formula & space group & system & method & remark & result \\
\hline
Cu & Fm-3m, No. 225 & substitutional Ru-Cl pair (both on Cu sites), separated by 4.49 Å, their lattice sites by 4.37 Å, 2 host atoms adjacent to both, 108-site supercell & r2SCAN & this method missed its lab check on indium's pairs in Cu and Ag; the interaction reaches far, so further shells and periodic images may matter & binding energy (positive for attraction) 0.078 eV \\
one Rh adatom on free-standing graphene containing a V3 triple vacancy & - & - & rev-vdW-DF2 on r2SCAN+rVV10 geometries & the same calculation in r2SCAN+rVV10 missed its lab check & E_bind at the most favourable binding site, free-atom reference, positive when bound 7.69 eV; relative energy of the deepest site (zero: adatom on pristine sheet) -5.92 eV \\
one Ag atom on free-standing graphene with a divacancy whose 4 rim atoms each carry one H & - & - & r2SCAN+rVV10 & this method missed its lab check & E_bind at the most favourable binding site, free-atom reference, positive when bound 0.44 eV; ΔETS for atom permeation, referenced to the gas-phase atom 1.88 eV; relative energy of the deepest site (zero: Ag atom in its bulk) 2.73 eV; energy relative to bulk Ag at the transition state for passing through 5.05 eV; relative energy of the deepest site (zero: adatom on pristine sheet) -0.16 eV; ΔETS for passing through the sheet (ref. adatom on pristine sheet) 2.16 eV \\
one ruthenium atom on free-standing monolayer 1H-MoS2 with a vacancy of one molybdenum and three of its sulfur neighbours (cut from the upper face) & - & - & r2SCAN+rVV10 & this method missed its lab check & E_bind at the most favourable binding site, free-atom reference, positive when bound 7.30 eV; ΔETS for atom permeation, referenced to the gas-phase atom -6.44 eV; relative energy of the deepest site (zero: Ru atom in its bulk) -0.63 eV; energy relative to bulk Ru at the transition state for passing through 0.23 eV; relative energy of the deepest site (zero: adatom on pristine sheet) -4.45 eV; ΔETS for passing through the sheet (ref. adatom on pristine sheet) -3.59 eV \\
CuAl2 & I4/mcm, No. 140 & F-O interstitial pair, θ phase, 96-site supercell, F–O distance 2.94 Å, no common host neighbours, F coordinated by 2 Al and O by 4 Al & r2SCAN & not checked against measurements & binding energy (positive for attraction) 0.326 eV \\
one Au atom on free-standing pristine monolayer 1H-MoS2, at 6% biaxial tension & - & - & rev-vdW-DF2 on r2SCAN+rVV10 geometries & the same calculation in r2SCAN+rVV10 missed its lab check & E_bind at the most favourable binding site, free-atom reference, positive when bound 0.91 eV; ΔETS for atom permeation, referenced to the gas-phase atom 0.88 eV \\
one Mo atom on free-standing pristine monolayer 1H-MoTe2 & - & - & RPBE on r2SCAN+rVV10 geometries & the same calculation in r2SCAN+rVV10 missed its lab check & E_bind at the most favourable binding site, free-atom reference, positive when bound 3.27 eV; ΔETS for atom permeation, referenced to the gas-phase atom 0.37 eV \\
single Ca atom on freestanding pristine monolayer HfSe2 in the 1T phase & - & - & r2SCAN+rVV10 & this method missed its lab check; may not be converged & E_bind at the most favourable binding site, free-atom reference, positive when bound 3.46 eV; ΔETS for atom permeation, referenced to the gas-phase atom 1.06 eV; relative energy of the deepest site (zero: Ca atom in its bulk) -1.22 eV; energy relative to bulk Ca at the transition state for passing through 3.29 eV \\
one Au atom on free-standing pristine monolayer h-BN, at 6% biaxial tension & - & - & r2SCAN+rVV10 & this method missed its lab check & E_bind at the most favourable binding site, free-atom reference, positive when bound 0.67 eV; ΔETS for atom permeation, referenced to the gas-phase atom 4.94 eV; relative energy of the deepest site (zero: Au atom in its bulk) 3.15 eV; energy relative to bulk Au at the transition state for passing through 8.75 eV \\
one Co atom on free-standing monolayer h-BN with a six-atom hole (one ring) & - & - & HSE06+rVV10 on r2SCAN+rVV10 geometries & the same calculation in r2SCAN+rVV10 missed its lab check & E_bind at the most favourable binding site, free-atom reference, positive when bound 4.38 eV; relative energy of the deepest site (zero: adatom on pristine sheet) -4.12 eV \\
single Cr atom on freestanding pristine monolayer PtS2 in the 1T phase & - & - & r2SCAN+rVV10 & this method missed its lab check & E_bind at the most favourable binding site, free-atom reference, positive when bound 2.74 eV; ΔETS for atom permeation, referenced to the gas-phase atom -0.33 eV; relative energy of the deepest site (zero: Cr atom in its bulk) 1.01 eV; energy relative to bulk Cr at the transition state for passing through 3.41 eV \\
free-standing h-BN monolayer with one B vacancy and one Cr adatom, at 6% biaxial tensile strain & - & - & rev-vdW-DF2 on r2SCAN+rVV10 geometries & the same calculation in r2SCAN+rVV10 missed its lab check & E_bind at the most favourable binding site, free-atom reference, positive when bound 9.68 eV; ΔETS for atom permeation, referenced to the gas-phase atom -9.37 eV; relative energy of the deepest site (zero: adatom on pristine sheet) -9.35 eV; ΔETS for passing through the sheet (ref. adatom on pristine sheet) -9.05 eV \\